Computed values

We ran r2SCAN+rVV10 on AuBa₂P (Pmc2₁) and found that its V/N is 31 Å³/atom.
When La3Ga2Al3O12 (I41/acd) is calculated with r2SCAN meta-GGA, the V/N is 12 Å³/atom.